Simulation summary

orthorhombic AgPdTe2 (Pmma); HSE06 hybrid DFT; calculated bandgap energy: 0.00 eV
triclinic Ca3Cr3N5 (P-1); HSE06 hybrid DFT; calculated bandgap energy: 0.41 eV